Computed values

Task: estimate the LDA+U+SOC result for SrYZn2Ga2 in P-3m1.
Answer: density of states within about 0.2 eV of the Fermi level 0.394 states/eV per atom

Task: estimate the r²SCAN result for Y3AsBi2 in P-3m1.
Answer: density of states within about 0.2 eV of the Fermi level 0.135 states/eV per atom